Simulation summary

orthorhombic Ta2O5 [Cmmm], neutral oxygen vacancy (site 2 of 3), Ta-rich limit, 28-atom supercell | PBEsol | E_form 1.91 eV
orthorhombic ordered BaSe0.25Te0.75 [Cmmm] | PBEsol | heat of formation -1.85 eV/atom